monoclinic Ga2O3, Li on the Ga site next to Si on the Ga site, charge 0, spin 1/2, on the Ga site with 4 O at a mean 1.84 Å and the Ga site with 4 O at a mean 1.84 Å, about C1 symmetry, nucleus: Ga with 4 O at 1.81 to 1.89 Å, 1.89 Å from the atom with the most spin
functional: HSE06
remark: the isotropic part lacks core polarization
Fermi contact term for ⁶⁹Ga: -83.1 MHz
Ga-69 dipolar hyperfine constant A_dip (A∥ = A_iso + 2A_dip): 1.39 MHz